Computed values

surface of dried amorphous SiO2, with exposed Si atoms under strain and 1.4 free OH per square nanometre, Hf atom (in C3H9HfO3; bonded to 3 O, and to 3 O of the surface) of reacted Hf(OMe)4 (split into C3H9HfO3 (on O and Si) and CH3O (on Si)), adsorbed at an areal density of 0.69/nm² by PBEsol ΔSCF on r2SCAN+rVV10 geometries (remark: its lab check passed, but had no case like this; one small patch, and a learned potential made the glass; the surface is metastable, as it has a lower form; its calibration, in a metal, may not carry over; other products may be lower; less sure for a transition metal in a compound) -> EB(Hf 4f7/2) (adsorbate-free surface E_vac = 0, calibrated to one experimental line) 21.45 eV
InGaZnO4 quenched into the amorphous state at 3 K ps⁻¹, O atom (bonded to 1 In and 2 Ga; to 1 In and 3 Ga without the defect; 3.46 Å from the defect) at an O vacancy (charge 0; the missing O was bonded to 3 In and 1 Zn; nearest metals In at 1.4 Å, In at 2.0 Å, In at 2.7 Å, Zn at 2.7 Å and Ga at 3.1 Å) by LAK on r2SCAN geometries (remark: such values missed their lab check; a learned potential made the glass; it may ionize in a larger cell) -> electric quadrupole coupling constant C_Q of the O-17 nucleus 4.80 MHz